Simulation summary

[r²SCAN] WIr2Zn [Pmmm]: V/N = 14.4 A^3/atom
[r²SCAN] Cu3Te2 [P4mm, No. 99]: V/N = 19.6 A^3/atom
[HSE06 (on a learned potential's structures, which DFT didn't relax again where its forces were small, with any size correction from that potential's own relaxations, and in HSE06's lattice)] orthoferrite TmFeO3: lowest barrier to long-range interstitial Cu migration with the HSE06 hybrid functional = 0.588 eV
[r²SCANh] MoBe4Cd3Sn8P16 [I-4, No. 82]: V/N = 22.2 A^3/atom
[r²SCAN] ordered Zr0.75Ti0.25Mn2 [P3m1, No. 156]: E_form = -0.15 eV atom⁻¹
[r²SCAN] Ag7Ga [P4/mmm, No. 123]: bulk modulus = 102 GPa
[r²SCAN] LaNi2SbAs [P4/nmm, No. 129], (103) surface plane, NM calculation: vacuum work function = 3.99 eV
[r²SCAN+rVV10] corundum-type indium sulfide, (01-12) surface plane, against: CdTe: IE (semilocal DFT) = 6.44 eV, electron affinity χ from a semilocal functional = 5.36 eV
[r²SCAN] AlGeSe3 [P-31m]: net spin moment = 0.00 Bohr magnetons per atom
[HSE06] (NO2)8Ir(AsF6)7F6 [P-1]: calculated energy band gap = 2.18 eV
[r²SCAN+rVV10] PbInTe2 [R-3m, No. 166], (10-11) surface plane: vacuum work function = 4.23 eV
[r²SCAN, against HSE06's band edges] ordered Mg0.5Cd0.5SiP2 [I-4, No. 82], Co incorporated on the Si sublattice (CoSi): donor ionization energy = 1.37 eV, acceptor ionization energy ΔEA from the valence band edge = 1.09 eV, trap depth of the deepest defect level, relative to the nearest band edge = 1.03 eV, defect luminescence band maximum = 0.87 eV, classical capture barrier height in the configuration coordinate diagram = 0.88 eV
[r²SCAN] HfCoCu [Cmcm, No. 63], (130) surface plane: H adsorption energy (r2SCAN) = -0.864 eV
[HSE06] KNa2GdBr6 [R3]: calculated energy band gap = 5.57 eV
[r²SCAN+rVV10] Y3MnAu5 [R-3, No. 148]: calculated energy band gap = 0.00 eV
[r²SCAN] KGe3As3 [Pnma, No. 62]: high-frequency dielectric constant ε∞ (r2SCAN) = 9.02
[r²SCAN] NiPt8 [I4/mmm, No. 139], (411) surface plane: vacuum work function = 5.42 eV
[HSE06, as a correction to r²SCAN+rVV10] Ba3Sc2O6 [I4/mmm, No. 139], (001) surface plane: ionization potential from the HSE06 hybrid functional = 4.80 eV, electron affinity χ calculated with HSE06 = 1.35 eV
[r²SCAN] Hf4C2N [C2/m, No. 12], (31-1) surface plane: vacuum work function = 4.13 eV
[r²SCAN+rVV10] HfGe2O6 [C2/c]: modulus of rigidity (G) = 50 GPa, elastic modulus = 125 GPa
[r²SCAN] Ag2Al5 [R-3m]: E_form = -0.01 eV atom⁻¹
[r²SCAN] Ta2Be3 [Cmcm, No. 63], (150) surface plane: E_surf = 3.18 J m⁻²
[r²SCAN] Ca3Ga2P4 [C2/c, No. 15]: V/N = 22.2 A^3/atom
[an estimate of the branch point (r²SCAN+rVV10)] copper aluminum ditelluride [I-42d, No. 122] (remark: by a rule for s and p bands): EBP − E_VBM = 0.64 eV